Simulation summary

Compound & Symmetry & System & Method & Remark & E$_f$ [eV] \\
\hline
As2 Be1 & P2$_1$/c & neutral V$_{As}$ center (site 1 of 4), arsenic-rich, 48 atoms/cell & r²SCAN+rVV10 & doubtful: it includes the strain energy of another functional's geometry & 3.05 \\
ordered ZnS$_{0.125}$Se$_{0.5}$Te$_{0.375}$ & Pm & neutral V$_{Te}$ center (site 2 of 3), 32-atom cell, chemical potentials of the pure elements & MACE-MPA-0+D3(BJ) (machine-learned potential) & - & 2.93 \\
ordered Ga$_{0.4}$Al$_{0.6}$As & C2 & neutral V$_{Al}$ center (site 2 of 2), 40-atom cell, chemical potentials of the pure elements & r²SCAN+D3(BJ)-ATM & doubtful: it includes the strain energy of another functional's geometry & 4.54 \\
Ca1 La2 Pd2 & P4/mbm & neutral Ca$_{i}$ center, 30-atom cell, chemical potentials of the pure elements & TM & doubtful: it includes the strain energy of another functional's geometry & 2.39 \\
Ru2 Ti3 & P4/mmm & neutral V$_{Ti}$ center (site 4 of 4), ruthenium-rich, 40 atoms/cell & r2SCAN meta-GGA & - & 2.05 \\
As2 Ga7 P1 Sb4 & Imm2 & neutral V$_{Sb}$ center (site 4 of 4), 28-atom cell, chemical potentials of the pure elements & TPSS & doubtful: it includes the strain energy of another functional's geometry & 2.13 \\
ordered Hg$_{0.5}$Zn$_{0.5}$Se$_{0.25}$Te$_{0.75}$ & Pm & neutral V$_{Hg}$ center (site 4 of 4), 32-atom cell, chemical potentials of the pure elements & HSE06 hybrid DFT & doubtful: it includes the strain energy of another functional's geometry & 1.92 \\
Al1 Zn1 & P4/nmm & neutral Al$_{Zn}$ center, aluminum-rich, 32 atoms/cell & AM05 & doubtful: it includes the strain energy of another functional's geometry & 0.07 \\
Au1 In1 Pt6 & P4/mmm & neutral C$_{i}$ center, 32-atom cell, chemical potentials of the pure elements & mBEEF & doubtful: it includes the strain energy of another functional's geometry & 1.37 \\
Sc2MoGa5 & I4mm & neutral Mo-on-Ga antisite (10-fold site), 32-atom cell, from the pure elements & DFT (PBEsol) & - & 0.89 \\
Y2IrNi3As4 & P-4m2 & neutral Ir-on-Ni antisite (4-fold site), 30-atom cell, from the pure elements & SevenNet-l3i5 (machine-learned potential) & - & -0.18 \\
ordered Cd$_{0.625}$Zn$_{0.375}$Se$_{0.25}$Te$_{0.75}$ & R3m & neutral Se$_{i}$ center, 48-atom cell, chemical potentials of the pure elements & PET-OMat-S (machine-learned potential) & - & 0.74 \\
HfTaVC2 & R3m & neutral Ta-on-Hf antisite, 35-atom cell, from the pure elements & DFT-LDA & doubtful: it includes the strain energy of another functional's geometry & 0.15 \\
Sb2 Ta1 Zr5 & C2/c & neutral V$_{Ta}$ center, 32-atom cell, chemical potentials of the pure elements & HSE06 hybrid DFT & doubtful: it includes the strain energy of another functional's geometry & 2.98 \\
Ca3Mg2Al & P2/m & neutral Mg-on-Al antisite, 48-atom cell, from the pure elements & rMS-RPBEl & doubtful: it includes the strain energy of another functional's geometry & 0.25 \\
Co2 Hf1 P2 & P$\bar{3}$m1 & neutral N$_{i}$ center, 30-atom cell, chemical potentials of the pure elements & PET-OMat-S (machine-learned potential) & - & 1.21 \\
C2 Ca2 Ni1 & P$\bar{3}$m1 & neutral V$_{Ni}$ center, 30-atom cell, chemical potentials of the pure elements & PET-OMat-S (machine-learned potential) & - & 1.78 \\
Ca1 La1 Se2 & P4/mmm & neutral V$_{La}$ center, 32-atom cell, chemical potentials of the pure elements & DFT (PBEsol) & - & 2.33 \\
Co1 Ru3 Sc4 & I4/mmm & neutral H$_{i}$ center, 32-atom cell, chemical potentials of the pure elements & r2SCAN meta-GGA & - & -0.85 \\
Ga7P4Sb3 & Cm & neutral Sb vacancy (site 2 of 3), 42-atom cell, from the pure elements & PET-OMat-S+D3(BJ) (machine-learned potential) & - & 1.69 \\
Y2ScCu3 & P4/mmm & neutral Sc vacancy, 24-atom cell, from the pure elements & r²SCAN+rVV10 & - & 2.78 \\
In4 La1 Sc1 Y2 & R$\bar{3}$m & neutral In$_{Y}$ center, 32-atom cell, chemical potentials of the pure elements & HSE06 hybrid DFT & doubtful: it includes the strain energy of another functional's geometry & 0.46 \\
Ga6 In1 P7 & P1 & neutral In$_{i}$ center, 28-atom cell, chemical potentials of the pure elements & DFT (PBEsol) & doubtful & 3.95 \\
Zn2Cr3GaSe8 & R-3m & neutral Cr vacancy, 28-atom cell, from the pure elements & DFT (PBEsol) & not the ground state & 2.97 \\